Computed values

Crystal, System, Theory, Remark, ¹¹⁵In NQCC (C_Q) [MHz], Asymmetry ηQ of the quadrupole coupling tensor
amorphous indium zinc oxide with an atomic In:Zn ratio of 2:1, "In atom (bonded to 5 O; to 6 O without the defect; 2.36 Å from the defect) at an O vacancy holding one H (charge +1; as H on metal; the missing O was bonded to 4 In; nearest metals In at 1.9 Å, In at 2.4 Å, In at 2.4 Å, In at 2.8 Å and Zn at 3.5 Å)", r²SCAN, "such values missed their lab check, which had only other elements; a learned potential made the glass", -99, 0.26